{"formula": "hydroxylated bixbyite In2O3(111) (3.4 bridging OH nm⁻²)", "case": "reaction O-H* + SnBr4 → O-SnBr3* + HBr (first ligand exchange), 1.78 nm² cell", "xc": "transition-state theory on HSE06-D3(BJ)//r2SCAN+rVV10", "remark": "r2SCAN+rVV10 missed its lab check on barriers; a lower path may exist; the products lie above the transition state; the saddle may be that of another motion", "common logarithm of the rate constant in s⁻¹ for going from an intermediate over the barrier at 100 °C": -11.0, "common logarithm of the rate constant in s⁻¹ for going from an intermediate over the barrier at 200 °C": -5.8, "common logarithm of the rate constant in s⁻¹ for going from an intermediate over the barrier at 300 °C": -2.5, "common logarithm of the rate constant in s⁻¹ for going from an intermediate over the barrier at 400 °C": -0.1}
{"formula": "(110) surface of germanium with every outermost atom terminated by a single hydrogen atom", "case": "etch step (*Ge)(*GeH)Ge(OH)2 + H2O(g) + H2O(g) → (*GeH)Ge(OH)3 + *GeH + H2O(g) (H2O breaking the Ge-Ge back bond, with a second H2O as the proton's relay; once the site has reacted with 1 H2O), 1.36 nm² cell", "xc": "transition-state theory on RPBE//r2SCAN+rVV10", "remark": "r2SCAN+rVV10 missed its lab check on barriers", "log10 of the elementary-step rate constant in s⁻¹ from the adsorbed state at T = 25 °C": 2.0, "log10 of the elementary-step rate constant in s⁻¹ from the adsorbed state at T = 250 °C": 6.6}
{"formula": "pristine rutile TiO2(110)", "case": "etch step *OH + *OH → *O + H2O(g) (H2O forming from OH and a neighbouring OH; once the site has reacted with 2 HCl), 1.15 nm² cell", "xc": "transition-state theory on HSE06-D3(BJ)//r2SCAN+rVV10", "remark": "not checked against measurements; sensitive to the slab's thickness; the initial surface may have a lower form; the products lie above the transition state", "log10 of the rate coefficient for barrier crossing in s⁻¹ at 25 °C": -11.5, "log10 of the rate coefficient for barrier crossing in s⁻¹ at 250 °C": -1.0, "log10 of the rate coefficient for barrier crossing in s⁻¹ at 600 °C": 4.6}
{"formula": "bare monoclinic HfO2(-111)", "case": "reaction BCl3 → BCl2* + Cl* (dissociative adsorption), 1.31 nm² cell", "xc": "transition-state theory on rev-vdW-DF2//r2SCAN+rVV10", "remark": "r2SCAN+rVV10 missed its lab check on barriers", "log10 surface reaction rate constant (s⁻¹, from the adsorbed state, 100 °C)": 10.7, "log10 surface reaction rate constant (s⁻¹, from the adsorbed state, 200 °C)": 11.2, "log10 surface reaction rate constant (s⁻¹, from the adsorbed state, 300 °C)": 11.5, "log10 surface reaction rate constant (s⁻¹, from the adsorbed state, 400 °C)": 11.7}
{"formula": "(2×1)-reconstructed Si0.5Ge0.5(100) surface with each dimer atom terminated by one chlorine atom", "case": "etch step (*Si)SiCl3 → *SiCl + SiCl2(g) (SiCl2 leaving; once the site has reacted with 2 HCl), at the Si that starts bonded to Cl at 2.04, Cl at 2.04, Cl at 2.04 and Si at 2.38 Å, whose 2.04 Å bond breaks, whose 2.38 Å bond breaks, 1.22 nm² cell", "xc": "transition-state theory on RPBE//r2SCAN+rVV10", "remark": "r2SCAN+rVV10 missed its lab check on barriers; includes the strain of a crowded layer; one random arrangement of the alloy", "log10 rate constant for passage through the transition state (s⁻¹, T = 25 °C)": -9.7, "log10 rate constant for passage through the transition state (s⁻¹, T = 250 °C)": 0.2, "log10 rate constant for passage through the transition state (s⁻¹, T = 600 °C)": 5.4}
{"formula": "α-Al2O3(0001) hydroxylated to 15.3 bridging OH/nm²", "case": "reaction O-Si(SiCl3)Cl2* + H2O → O-Si(SiCl3)Cl(OH)* + HCl (co-reactant's ligand exchange; following O-H* + Si2Cl6 → O-Si(SiCl3)Cl2* + HCl; the grafted Si is bonded to one O and two OH of the surface; SiCl3 = trichlorosilyl), 1.37 nm² cell", "xc": "transition-state theory on rev-vdW-DF2//r2SCAN+rVV10", "remark": "r2SCAN+rVV10 missed its lab check on barriers; the products lie above the transition state; the saddle may be that of another motion", "log10 surface reaction rate constant (s⁻¹, from the adsorbed state, 300 °C)": 8.0, "log10 surface reaction rate constant (s⁻¹, from the adsorbed state, 400 °C)": 8.7}
{"formula": "(101)-oriented alpha-cristobalite SiO2 with a silanol number of 4.9 OH/nm2 (all single silanols)", "case": "reaction O-AlMe2* + AcOH → O-AlMe(OAc)* + CH4 (co-reactant's ligand exchange; following O-H* + AlMe3 → O-AlMe2* + CH4; the grafted Al is bonded to one O and one OH of the surface), 1.63 nm² cell", "xc": "transition-state theory on HSE06-D3(BJ)//r2SCAN+rVV10", "remark": "r2SCAN+rVV10 missed its lab check on barriers", "log10 surface reaction rate constant (s⁻¹, from the adsorbed state, 100 °C)": 9.5, "log10 surface reaction rate constant (s⁻¹, from the adsorbed state, 200 °C)": 10.3, "log10 surface reaction rate constant (s⁻¹, from the adsorbed state, 300 °C)": 10.9, "log10 surface reaction rate constant (s⁻¹, from the adsorbed state, 400 °C)": 11.3}
{"formula": "β-Si3N4(0001) surface with 6.0 NH2/nm² and 6.0 NH/nm²", "case": "reaction Al-N-H* + TiCl4 → Al-N-TiCl3* + HCl (next cycle's ligand exchange; following N-H* + AlMe3 → N-AlMe2* + CH4 and then N-AlMe2* + NH3 → N-AlMe(NH2)* + CH4 and then N-AlMe(NH2)* + NH3 → N-Al(NH2)2* + CH4; the grafted Al is bonded to one N and two NH2 of the surface), 1.50 nm² cell", "xc": "transition-state theory on HSE06-D3(BJ)//r2SCAN+rVV10", "remark": "r2SCAN+rVV10 missed its lab check on barriers; the products lie above the transition state", "log10 surface reaction rate constant (s⁻¹, from the adsorbed state, 100 °C)": -2.0, "log10 surface reaction rate constant (s⁻¹, from the adsorbed state, 200 °C)": 1.1, "log10 surface reaction rate constant (s⁻¹, from the adsorbed state, 300 °C)": 3.2, "log10 surface reaction rate constant (s⁻¹, from the adsorbed state, 400 °C)": 4.6}
{"formula": "clean AlN(000-1) surface with aluminum adatoms in a (2×2) arrangement", "case": "reaction B(C2H5)3(g) → B(C2H5)2* + C2H5* (dissociative adsorption; B(C2H5)2 goes to the N rest atom and C2H5 to the Al adatom) at an adatom and the nearest rest atom (bare Al and bare N), 1.00 nm² cell", "xc": "transition-state theory on r2SCAN+rVV10", "remark": "this method missed its lab check on barriers", "log10 k_ads→TS (k in s⁻¹) at 1100 °C": 11.6, "log10 k_ads→TS (k in s⁻¹) at 1350 °C": 11.9, "log10 k_ads→TS (k in s⁻¹) at 1600 °C": 12.1}
{"formula": "clean rhodium (111) surface", "case": "reaction SiMe3* → SiMe2* + Me* (further dissociation; following SiMe3(NMe2) → SiMe3* + NMe2*; the grafted Si is bonded to one Rh of the surface), 0.99 nm² cell", "xc": "transition-state theory on RPBE//r2SCAN+rVV10", "remark": "not checked against measurements; its electronic state is in doubt; r2SCAN+rVV10's magnetism here may be an artefact", "log10 of the rate coefficient for crossing the barrier, in s⁻¹, at 100 °C": 7.6, "log10 of the rate coefficient for crossing the barrier, in s⁻¹, at 200 °C": 8.5, "log10 of the rate coefficient for crossing the barrier, in s⁻¹, at 300 °C": 9.2, "log10 of the rate coefficient for crossing the barrier, in s⁻¹, at 400 °C": 9.6}
{"formula": "bare TiN(100) surface", "case": "reaction W(NtBu)2(NMe2)2 → W(NtBu)2(NMe2)* + NMe2* (dissociative adsorption), 1.16 nm² cell", "xc": "transition-state theory on r2SCAN+rVV10", "remark": "this method missed its lab check on barriers; a lower path may exist; crowded by its periodic images", "log10 k_ads→TS (k in s⁻¹) at 100 °C": -0.4, "log10 k_ads→TS (k in s⁻¹) at 200 °C": 2.6, "log10 k_ads→TS (k in s⁻¹) at 300 °C": 4.5, "log10 k_ads→TS (k in s⁻¹) at 400 °C": 5.9}
{"formula": "otherwise clean GaP(110)", "case": "reaction Ga(C2H5)2* → GaC2H5* + H* + C2H4(g) (β-hydride elimination; the group's β H atom goes to a surface Ga atom that is three or more bonds from its site) at two bonded surface atoms (Ga-H and P-Ga(C2H5)2), 1.25 nm² cell", "xc": "transition-state theory on RPBE//r2SCAN+rVV10", "remark": "not checked against measurements", "log_10 of the elementary rate constant k in s⁻¹ for passage over the barrier at T = 400 °C": 3.1, "log_10 of the elementary rate constant k in s⁻¹ for passage over the barrier at T = 550 °C": 4.8, "log_10 of the elementary rate constant k in s⁻¹ for passage over the barrier at T = 700 °C": 6.0}